DFT results

1. tetragonal Ti2CN (space group I41/amd), vacancy-assisted manganese migration, ordered-alloy cell, substitutional defect at Ti as a complex with a Ti monovacancy: r²SCAN (remark: not checked against measurements) E_b(solute–vacancy), with E_b > 0 for attraction 0.21 eV
2. ordered Hf0.5Zr0.5O2 (space group Pc), La_Zr center, N↑ − N↓ equivalent to 2 μB at q = +1 and 1 μB at q = 0: r²SCAN (remark: the same atoms are lower as another defect; one charge would lose its carrier to a band; the host itself traps this carrier about as well; this method missed its lab check) (+/0) CTL above the VBM -0.05 eV, donor ionization energy (+/0) 4.52 eV
3. otherwise clean InAs(110) surface, reaction C2H5* + H* → C2H6(g) (recombinative desorption) at two top atoms that face each other across a trough (In-C2H5 and As-H), lateral cell area of 1.57 nm²: transition-state theory on ωB97M-V//r2SCAN+rVV10 (remark: r2SCAN+rVV10 missed its lab check on barriers) log10[k(400 °C)/s⁻¹] 3.7, log10[k(550 °C)/s⁻¹] 5.3, log10[k(700 °C)/s⁻¹] 6.4
4. an extra Rh atom in amorphous GeSe, charge +3, Fermi level at mid-gap, mean over cells' lowest sites: r2SCAN+rVV10 on r2SCAN geometries (remark: not checked against measurements; a learned potential made the glass) solution energy with bulk rhodium as the reference state -0.11 eV, solution energy relative to a free Rh atom -5.90 eV
5. uncovered (110) face of molybdenum, band of the symmetric Co-C stretch of CH bonded to two C and Co (one mode per cell) at the reacting site after the step CoCp(CO)2 → Co(C5H5)(CO)* + CO*, A_cell = 1.1 nm²: PBEsol (remark: not checked against measurements; the product may have lower forms) IR intensity per cell with the field normal to the surface 1.3 km/mol
6. Si-N bond breaking by aqueous N(CH3)4⁺/OH⁻ etchant in the Si nitride model cluster Si(NH2)(OH)2-NH2, 3 more waters included explicitly, 1 mol dm⁻³ etchant with its components already associated, proceeds associatively: LC-ωPBE-D3(BJ)/SMD//B3LYP-D4 (remark: this method missed its lab check; the change with temperature is unreliable; ωB97M-V's Si-N barriers are far below those from measured etch rates) log10 k (Eyring, per bond, k in s⁻¹, 80 °C, 1 M preassociated etchant) 3.3
7. Ir(MeCp)(cod) adsorbed on Ir(211) precovered with 1.1 (MeCp) per nm², 1.82 nm² cell, cod: 1,5-cyclooctadiene: rev-vdW-DF2 (remark: this method missed its lab check on clean surfaces; an adsorbate's ring lies on the surface, and has nearly left its metal) binding energy to the surface (negative if bound) -3.66 eV
8. (2×1)-reconstructed Ge(100) surface with each dimer atom capped by a single H, etch step (*Ge)2Ge(OH)2 + H2O(g) + NH3(g) → (*Ge)Ge(OH)3 + *GeH + NH3(g) (H2O breaking the Ge-Ge back bond, with NH3 as the proton's relay; once the site has reacted with 1 H2O), 1.28 nm² slab model: HSE06-D3(BJ)//r2SCAN+rVV10 (remark: r2SCAN+rVV10 missed its lab check on barriers; a barrierless path may exist; a higher saddle may lie on the way; the saddle covers only a later part of the step; the saddle covers only part of the step) backward activation energy E_a,b (adsorbed products as reference) 0.94 eV
9. a single Sn adatom on Pt(100): r2SCAN+rVV10 nearest Pt neighbor distance in the transition-state geometry of the most favorable hop 2.55 angstrom, elevation above the unadsorbed surface's outermost atom at the activated state of the easiest hop 2.17 angstrom, QTAIM (Bader) charge at the saddle point of the lowest-barrier hop 0.82 e, adatom local spin magnetic moment, magnitude, by Hirshfeld analysis at the saddle of the minimum-barrier hop 0.00 μ_B
10. cubic Rh (space group Fm-3m), Cl-O pair (Cl on Rh's site and interstitial O), supercell of 108 sites, d_pair = 2.30 Å, no host neighbors in common, CN(O–Rh) = 3: RPBE on rescaled r2SCAN geometries (remark: not checked against measurements; the interaction reaches far, so further shells and periodic images may matter) pair binding energy (positive when binding is favorable) 1.002 eV
11. rearranged form of amorphous Al2O3 with OH, then modified (added HF: 0.9 per nm²), recoil ejection of AlF(OH) from the surface, kick along the outward normal to the group AlF(OH) as a whole, which has 2 Al-O bonds to the surface and whose Al lies 2.05 Å below the highest atom, 1.11 nm² cell at 0 K: r²SCAN (remark: a learned potential made the glass) mean length of its Al-O bonds to the surface before the kick 1.80 angstrom, intragroup Al-O bond length before the kick 1.75 angstrom, intragroup Al-F bond length before the kick 1.66 angstrom, intragroup O-H bond length before the kick 0.97 angstrom, total QTAIM charge of the group prior to recoil 0.82 e, Bader effective charge of the struck aluminum atom before momentum transfer 2.48 e
12. the reaction AlI3* → AlI2* + I* on Al-terminated γ-TiAl(110) precovered with 8.8 CH3 per nm², 1.37 nm² cell: harmonic transition-state theory on r2SCAN+rVV10//rev-vdW-DF2 (remark: the same calculation in rev-vdW-DF2 missed its lab check on clean surfaces' barriers; the surface itself rearranges; an adsorbed state may be short-lived; it may split as it lands; the layer has a lower arrangement that the search missed; the barrier may be too high, as the path starts above the reactants' lowest state; the saddle has no imaginary mode on a rigid slab; the search may have missed a lower arrangement of the layer; may include a further rebuilding of the surface; the layer is metastable; the slab's lower magnetic state isn't used; may be too fast, as any rise to the separated fragments isn't counted) log10 of the forward rate constant in s⁻¹ at 200 °C 5.9, log10 of the forward rate constant in s⁻¹ at 300 °C 6.9, log10 of the forward rate constant in s⁻¹ at 400 °C 7.7